First-principles data

GGA-PBEsol predicts that Nb diffusion along the coincidence interface of Mo(110) with Ti-terminated TiN(111) (14:13 coincidence cell, rotation angle 0.8°, TiN strained by 0.2% and -2.7%) (remark: the same calculation in r2SCAN missed its lab check; an idealized interface) has an excess energy of Nb on a substitutional site over the most favorable Nb configuration there of 0.00 eV and an energy difference between the substitutional Nb–vacancy pair on Mo sites and the most stable state of Nb there of 2.83 eV.
r²SCAN predicts that diffusion of niobium in bulk copper (remark: this method missed its lab check) has an excess energy of Nb on a substitutional site over the most favorable Nb configuration there of 0.00 eV and an energy difference between the substitutional Nb–vacancy pair on Cu sites and the most stable state of Nb there of 1.08 eV.